First-principles data

LaVNiP2 in I-4m2, No. 119, (100) surface plane, 3.8 Å film by PBEsol → electronic DOS in a window of about ±0.2 eV centered on the Fermi energy 0.274 states/eV per atom, near-E_F spin polarization 78.03 %, largest local magnetic moment (spin contribution) 1.627 μ_B